Formula; System; Functional; Remark; Result
pair of neutral Na and Y atoms in vacuum; lowest state found, E(AB) − E(A) − E(B); scalar-relativistic PBE0; not checked against measurements; "interatomic potential at 1.1 Å 57.62 eV; interatomic potential at 1.2 Å 40.43 eV; interatomic potential at 1.3 Å 28.45 eV; interatomic potential at 1.4 Å 20.07 eV; interatomic potential at 1.5 Å 14.09 eV; interatomic potential at 1.6 Å 9.854 eV"
an isolated pair of neutral Se and Rb atoms; lowest electronic state found, relative to the separate atoms; scalar-relativistic ωB97M-V; not checked against measurements; "interatomic potential at 0.7 Å 631.4 eV; interatomic potential at 0.8 Å 384.6 eV; interatomic potential at 0.9 Å 248.3 eV; interatomic potential at 1 Å 165.7 eV; interatomic potential at 1.1 Å 111.8 eV; interatomic potential at 1.2 Å 75.38 eV"
pair of neutral Fe and Te atoms in vacuum; lowest state found, E(AB) − E(A) − E(B); scalar-relativistic ωB97M-V; not checked against measurements; "interatomic potential at 0.3 Å 8463.0 eV; interatomic potential at 0.35 Å 5719.4 eV; interatomic potential at 0.4 Å 4002.1 eV; interatomic potential at 0.45 Å 2889.1 eV; interatomic potential at 0.5 Å 2082.6 eV; interatomic potential at 0.6 Å 1113.5 eV"
pair of neutral H and Al atoms in vacuum; lowest state found, E(AB) − E(A) − E(B); scalar-relativistic CCSD(T); not checked against measurements; "interatomic potential at 0.6 Å 32.93 eV; interatomic potential at 0.7 Å 20.63 eV; interatomic potential at 0.8 Å 12.26 eV; interatomic potential at 0.9 Å 6.613 eV; interatomic potential at 1 Å 2.859 eV; interatomic potential at 1.1 Å 0.398 eV"